DFT results

Compound; System; Theory; Remark; Quadrupole coupling C_Q of ⁷¹Ga [MHz]
amorphous InGaZnO4 with a low mass density of 5.24 g cm⁻³; "Ga atom (bonded to 4 O; 3.51 Å from the defect) at interstitial H (charge -1; as H on metal; nearest metals Ga at 1.6 Å, Zn at 2.4 Å, Zn at 2.4 Å, Zn at 2.8 Å and In at 3.0 Å)"; HSE06 on r2SCAN geometries; "such values missed their lab check; a learned potential made the glass; usually not the lowest form at this charge"; 24.0